[HSE06-D3(BJ)//r²SCAN+rVV10 with a ωB97M-V cluster correction] H/Si(110) at a coverage of one H on every top-layer Si atom, etch step (*Si)(*SiH)2Si• + BCl3(g) → (*Si)(*SiH)2SiCl + BCl2(g) (the dangling bond taking Cl from BCl3), 1.25 nm² surface cell (remark: not checked against measurements): adsorption energy before reaction (negative if bound) = -0.34 eV, reaction energy (from the separated reactants to the separated products) = 0.89 eV, reaction energy (from the separated reactants to the adsorbed products, before desorption) = 0.61 eV, desorption energy of the gaseous product = 0.28 eV
[r²SCAN on HSE06 geometries] m-hafnia, F_O–Mg_Hf pair, charge 0, spin 1/2, on the O site with 3 Hf at a mean 2.08 Å, about C1 symmetry, nucleus: Hf with 7 O at 2.04 to 2.23 Å, 2.23 Å from the atom with the most spin (remark: this charge is never the stable one; the isotropic part lacks core polarization): isotropic ¹⁷⁷Hf hyperfine coupling a = -16.8 MHz, axial ¹⁷⁷Hf hyperfine coupling b (A∥ = a + 2b) = -0.48 MHz
[B2GP-PLYP-D3(BJ)//ωB97X-D3(BJ)] gas-phase dissociative ionization e⁻ + Y(OEt)3 → Y(OEt)2 + OEt⁺ (rearranged) + 2 e⁻ (remark: not checked against measurements): thermochemical threshold energy at 0 K = 11.00 eV
[r²SCAN+rVV10 on rescaled r²SCAN geometries] titanium disilicide (Cmcm, no. 63), phosphorus trapped by the silicon vacancy, most stable of the nonequivalent Si vacancy sites, P with 2 Si and 6 Ti neighbors, including vacancy formation, P and Si chemical potentials set by P2 gas and pure Si (remark: not checked against measurements): solution energy (without zero-point energy) = -1.20 eV, solution energy (with zero-point energy from r2SCAN) = -1.17 eV